First-principles data

We ran PET-MAD-S 1.6 (machine-learned potential) on ZrCuAl (space group P-6m2) and found that its formation energy is -0.41 eV/atom.
When MgHgZnS3 (space group Imm2) is calculated with PBEsol, the formation energy is -0.81 eV/atom.
When MgAgBi (space group F-43m) is calculated with r2SCAN+SOC (remark: doubtful: it includes the strain energy of another functional's geometry), the formation energy is -0.12 eV/atom.
We ran LDA on Pd5Au4Ag2 (space group P-1) (remark: doubtful: it includes the strain energy of another functional's geometry) and found that its formation energy is -0.05 eV/atom.
When GaAlAsSb (space group Pmc21) is calculated with PBEsol, the formation energy is -0.22 eV/atom.
When Ru9Zn7Sb8 (space group Fm-3m) is calculated with LDA (remark: doubtful: it includes the strain energy of another functional's geometry), the formation energy is -0.12 eV/atom.
When Ba2SrWO6 (space group C2/m) is calculated with LDA (remark: doubtful: it includes the strain energy of another functional's geometry), the formation energy is -3.14 eV/atom.
We ran MACE-MPA-0 (machine-learned potential) on Rh5Ge3 (space group Pbam) and found that its formation energy is -0.49 eV/atom.
When CeRuSn (space group C2/m) is calculated with PET-OMat-S (machine-learned potential), the formation energy is -0.63 eV/atom.
When Pb2HfZrO6 (space group R-3) is calculated with LDA (remark: doubtful: it includes the strain energy of another functional's geometry), the formation energy is -2.83 eV/atom.
We ran rVV10 on Cu2SnCl6 (space group R-3) and found that its formation energy is -0.89 eV/atom.
When AgCu2Al2 (space group P4/mbm) is calculated with r2SCAN+rVV10+SOC (remark: doubtful: it includes the strain energy of another functional's geometry), the formation energy is -0.09 eV/atom.